Simulation summary

compound; symmetry; system; functional; remark; result
SiCl₄ on dehydrated amorphous SiO₂ with strained, exposed Si and 1.4 free OH/nm²; -; intact molecule, surface coverage 0.69 nm^-2; RPBE-D3//r2SCAN+rVV10; "the same calculation in r2SCAN+rVV10 missed its lab check; one small patch, and a learned potential made the glass; the surface is metastable, as it has a lower form; at best metastable, as a reacted form is lower in r2SCAN+rVV10"; energy of adsorption, negative when adsorption is favorable -0.50 eV
amorphous NiSi; -; melt-quenched; r2SCAN on PBEsol geometries; a learned potential made the glass; "density of states at the Fermi energy N(E_F) 0.32 states/(eV atom); energy above the Pnma crystal 0.177 eV/atom"
substitutional C at the Ti site 4.2 Å below the Al-terminated γ-TiAl(110) surface; -; Miller indices refer to the four-atom cell, C relaxes away from the lattice site; BEEF-vdW on rescaled rev-vdW-DF2 geometries; the same calculation in rev-vdW-DF2 missed its lab check on pure metals; substitution energy of C for Ti (C referenced to gas-phase CH₄ minus 2 H₂, Ti to solid Ti) 2.80 eV
diamond cubic elemental silicon; Fd3̄m, cubic; complex of a substitutional arsenic atom and interstitial nitrogen, charge +1, spin 1/2, about C1 symmetry, nucleus: Si with 4 Si at 2.33 to 2.36 Å, 3.72 Å from the atom with the most spin, the lower in isotropic coupling's size of 2 such; HSE; "this charge is never the stable one; the isotropic part lacks core polarization"; "isotropic hyperfine constant a(²⁹Si) -24.2 MHz; ²⁹Si anisotropic hyperfine parameter b (with A∥ = a + 2b) -3.37 MHz"
bare (100) face of TiN; -; "surface N atom (bonded to 5 Ti, and to Ru of the adsorbate; 0.1 Å below the adsorbate-free surface's top heavy atom) beside the adsorbed product of the step RuO4 → RuO3* + O*, adsorbed at an areal density of 0.86/nm²"; PBEsol ΔSCF on r2SCAN+rVV10 geometries; "its lab check passed, but had no case like this; may be in another magnetic state; the product may have lower forms"; "N 1s BE (vs. E_F, one-point calibration to experiment) 397.42 eV; N 1s CLS relative to the substrate component -0.02 eV"
Si-rich antiphase boundary on (1 1 1) with displacement vector 1/2[1 0 0] in fluorite CoSi2; -; -; LAK + Landauer transport; the same calculation in r2SCAN missed its lab check on pure metals' clean boundaries; "resistance-area product 0.933 fΩ m²; R̄ 43.3 %; Landauer–Büttiker conductance per unit area 0.4636 ×10¹⁵ S/m²"
amorphous InGaO_x (In/Ga = 1/2); -; In atom (bonded to 5 O at 2.05 to 2.20 Å), non-defective cell, melt-quench realization 2; LAK on r2SCAN geometries; "such values missed their lab check, which had only other elements; a learned potential made the glass"; indium-115 quadrupolar coupling C_Q -249 MHz
the 180° domain wall on (100) in polar orthorhombic (Pca21) Hf0.5Zr0.5O2; -; with the tetragonal pattern kept and the polar layers shifted by half a cell, cations ordered in planes that alternate along c, at -1% biaxial strain across the polar axis; GGA-PBEsol; not checked against measurements; "wall energy 458.4 mJ/m²; barrier for rigid one-step wall motion, O staying in its cation tetrahedron 5.4 mJ/m²; polarization step across the wall, oxygen staying in its cation tetrahedron 115.0 μC/cm2"
near-interface O vacancy in a-Al₂O₃/β-Ga₂O₃(2̄01); -; 3.4 Å from interface 2 in a-Al₂O₃, coordinated by 3 Al; HSE; one site in one model; "net spin magnetic moment in charge state +1 1 μB; shortest Al–Al internuclear distance across the vacancy with defect charge q = +1 3.19 Å; largest Hirshfeld atomic magnetic moment, on Al, in charge state +1 0.36 μB"
w-aluminium nitride; -; nitrogen-on-aluminum antisite defect, charge +3, spin 1/2, about Cs symmetry, nucleus: Al with 4 N at 1.88 to 1.90 Å, 4.6 Å from the atom with the most spin, mean of 2 alike; PBEsol on HSE06 geometries; -; "aluminum-27 nuclear quadrupole coupling eQV_zz/h 1.90 MHz; site spin magnetisation (Voronoi-cell integration) 0.005 electrons"
carborundum; P6₃mc, hexagonal; slip by 1/3[2-1-10] on (0001), shuffle set of the 4H polytype, in-plane lattice parameter reduced biaxially by 2%; HSE06 on r2SCAN geometries; not checked against measurements; γ_us (normal and lateral relaxation) 3983 mJ/m²
isolated neutral Cu–I atom pair; -; interaction energy as a fraction of the bare internuclear repulsion, lowest state identified; scalar-relativistic r2SCAN; not checked against measurements; "Coulomb screening function at an internuclear distance of 1.3 Å 0.00219; Coulomb screening function at an internuclear distance of 1.4 Å 0.00144; Coulomb screening function at an internuclear distance of 1.5 Å 0.000904; Coulomb screening function at an internuclear distance of 1.6 Å 0.000519; Coulomb screening function at an internuclear distance of 1.8 Å 4.17e-05; Coulomb screening function at an internuclear distance of 2 Å -0.000197"
wz-AlN:Zn,Zr with 4.17% Zn and 4.17% Zr as percentages of all cation sites; -; no applied stress, one SQS realization with cell contents Al₄₄Zn₂Zr₂N₄₈; r2SCAN+rVV10; -; "clamped static relative permittivity perpendicular to the c axis 8.26; ε_zz (static, z ∥ c) at constant strain 10.06"
amorphous In-Ga-Zn-O (In:Ga:Zn = 3:1:1); -; "O atom (neighbours Ga at 1.83 Å (which has 3 O), In at 2.10 Å (6 O), In at 2.21 Å (5 O); 3.01 Å from the defect) at an O vacancy (charge +1; the missing O was bonded to 2 In, 1 Ga and 1 Zn; nearest metals Ga at 1.6 Å, In at 2.2 Å, In at 2.3 Å, Zn at 2.6 Å and Ga at 3.2 Å)"; LAK on r2SCAN geometries; "not checked against measurements; a learned potential made the glass; the structure isn't a minimum in HSE06; it may ionize in a larger cell; this form is never the stable one in HSE06"; "isotropic component of the ¹⁷O hyperfine tensor -45.8 MHz; smallest-magnitude ¹⁷O A-tensor principal component -36.8 MHz; intermediate-magnitude principal value of the ¹⁷O hyperfine tensor -37.0 MHz; ¹⁷O hyperfine principal value (largest in magnitude) -63.6 MHz"
single H₂O molecule on freestanding graphene with a pore formed by removing one six-carbon ring and substituting N for the 6 edge atoms; -; dissociated and chemisorbed; RPBE-D3(0) on r2SCAN+rVV10 geometries; "one such state, which may not be the lowest; the spin state depends on the k-mesh"; total spin magnetic moment 0.00 μB
chlorinated α-Al₂O₃(0001) (terminal Cl: 5.1 nm⁻², bridging OH: 5.1 nm⁻²); -; etch step *AlCl + *O + HF(g) + H2O(g) → *AlCl-F + *O-H + H2O(g) (HF splitting its H-F bond over AlCl and O, with H2O as the proton's relay), lateral cell size: 1.37 nm²; HSE06-D3(BJ)//r2SCAN+rVV10; "not checked against measurements; a barrierless path may exist; a higher saddle may lie on the way; the saddle covers only a later part of the step"; "E_a from the start of the path 0.67 eV; saddle-point energy relative to the separated-reactant asymptote -0.86 eV; ΔE_overall (maximum of later-state minus earlier-state energy, incl. desorption) 1.09 eV"